First-principles data

Formula; Symmetry; Functional; Tuned share of exact exchange at short range [%]; Spread of the Wannier function that it's tuned on [Å²]
anti-Ruddlesden-Popper Ba4Sb2O; No. 139; an optimally tuned hybrid (PBE-based); 30.2; 4.83
Li4CuGa2SbS8; No. 31; an optimally tuned hybrid (PBE-based); 35.0; 1.81
CsAlSi4Te10; No. 82; an optimally tuned hybrid (PBE-based); 31.3; 2.78
sodium pentafluoroorthotellurate; No. 1; an optimally tuned hybrid (PBE-based); 32.4; 1.54
Ag2MgSiSe3S; No. 8; an optimally tuned hybrid (PBE-based); 34.7; 2.35
sulvanite-type copper vanadium telluride; No. 215; an optimally tuned hybrid (PBE-based); 13.7; 3.26
ordered AlSe0.25S0.75; No. 194; an optimally tuned hybrid (PBE-based); 33.1; 2.24
Li2ZnGeS4; No. 7; an optimally tuned hybrid (PBE-based); 33.6; 2.06